gaseous ZrCl(NH2)2, name: diamidochlorozirconium by ωB97M-V//ωB97X-D3(BJ) (remark: not checked against measurements) => IP_vert 6.52 eV, adiabatic IP 6.42 eV, vertical EA 0.30 eV, adiabatic electron affinity EA_ad 0.47 eV, VDE (anion) 0.57 eV
gaseous GaH(NMe3), name: hydrido(trimethylamine)gallium by B2GP-PLYP-D3(BJ)//ωB97X-D3(BJ) (remark: not checked against measurements) => IP_vert 6.96 eV, adiabatic IP 6.58 eV
gaseous TaI3, name: tantalum triiodide by B2GP-PLYP-D3(BJ)//ωB97X-D3(BJ) (remark: not checked against measurements; a ground state's spin is unsure) => IP_vert 6.83 eV, adiabatic IP 6.78 eV, adiabatic electron affinity EA_ad 1.81 eV
gaseous Cu(acac)(CNMe), name: (acetylacetonato)(methyl isocyanide)copper by B2GP-PLYP-D3(BJ)//ωB97X-D3(BJ) (remark: not checked against measurements; the double hybrid and the other functionals disagree) => IP_vert 8.31 eV, adiabatic IP 7.67 eV